Calculated properties

Crystal, System, Method, Remark, Result
InP (F-43m) with Be on 6.25% of the In sites (1.2×10²¹ cm⁻³), "periodic array of neutral dopants, at the undoped r2SCAN+rVV10 lattice", r²SCAN, the same calculation in HSE06 missed its lab check, "SOC-induced change in optical effective mass (undoped host, rigid bands, same hole concentration) 4 %"
2H-WSe2 (space group P63/mmc) with V replacing 3.12% of the W atoms (5.0×10²⁰ cm⁻³), "bulk layered crystal, periodic array of neutral dopants, at the undoped r2SCAN+rVV10 lattice", r²SCAN on r²SCAN+rVV10 geometries, the same calculation in HSE06 missed its lab check, "SOC-induced change in optical effective mass (undoped host, rigid bands, same hole concentration) -17 %"
SnO2 (P42/mnm) with P on 4.17% of the Sn sites (1.1×10²¹ cm⁻³), "periodic array of neutral dopants, at the undoped r2SCAN lattice", r²SCAN, the same calculation in HSE06 missed its lab check, relative SOC correction to m_opt for the undoped host with rigid bands at the same electron concentration n 0.0 %
SiGe (F-43m) at a substitutional Bi doping level of 2.2×10²⁰ cm⁻³ (Si-site dopant fraction x = 0.926%), "ordered alloy, periodic array of neutral dopants, at the undoped r2SCAN lattice", r²SCAN, the same calculation in HSE06 missed its lab check, relative SOC correction to m_opt for the undoped host with rigid bands at the same electron concentration n -1 %